Simulation summary

We ran r²SCAN+SOC on a (010)-oriented monoclinic La2ZnSi surface (P21/m, no. 11) (film 8.2 angstroms in thickness) (remark: doubtful: it includes the strain energy of another functional's geometry) and found that its surface energy is 0.99 J/m2.
When a (10-10)-oriented rhombohedral Pb3SnS4 surface (R-3m, no. 166) (film 6.0 angstroms in thickness) is calculated with WC (remark: doubtful: it includes the strain energy of another functional's geometry), the surface energy is 0.44 J/m2.
We ran r²SCAN+D3(BJ)-ATM+SOC on the (001) surface of Ir5Rh4 (Immm) (17.1 Å film) (remark: doubtful: it includes the strain energy of another functional's geometry) and found that its surface energy is 3.29 J/m2.
When the (100) surface of FePt4Ni3 (I4/mmm) (9.5 Å film) is calculated with HSE06 (remark: doubtful: it includes the strain energy of another functional's geometry), the surface energy is 1.99 J/m2.
When the (001) surface of RbHgBr3 (C2/m) (15.3 Å film) is calculated with LDA (remark: doubtful: it includes the strain energy of another functional's geometry), the surface energy is 0.12 J/m2.
We ran PBEsol on a (110)-oriented orthorhombic NiSnSb surface (Pmn21, no. 31) (film 8.7 angstroms in thickness) and found that its surface energy is 0.80 J/m2.
We ran PBEsol on the (110) surface of PdAgZn2 (P4/mmm) (8.0 Å film) and found that its surface energy is 1.30 J/m2.
When a (100)-oriented tetragonal TaRuCo2 surface (I4/mmm, no. 139) (film 3.7 angstroms in thickness) is calculated with PBEsol, the surface energy is 3.06 J/m2.
When the (001) surface of Sc2SbS (Pnma) (19.6 Å film) is calculated with PET-MAD-S 1.6 (machine-learned potential), the surface energy is 1.44 J/m2.
When the (010) surface of Sc2Pt4AlSi (Amm2) (8.8 Å film) is calculated with HSE06 (remark: doubtful: it includes the strain energy of another functional's geometry), the surface energy is 1.92 J/m2.
When a (110)-oriented tetragonal neptunium tetrachloride surface (I41/amd, no. 141) (film 14.5 angstroms in thickness) is calculated with SevenNet-0 (machine-learned potential), the surface energy is 0.06 J/m2.
We ran PET-OMat-S (machine-learned potential) on a (11-20)-oriented trigonal BaZrPd2Sb2 surface (P-3m1, no. 164) (film 9.1 angstroms in thickness) and found that its surface energy is 0.76 J/m2.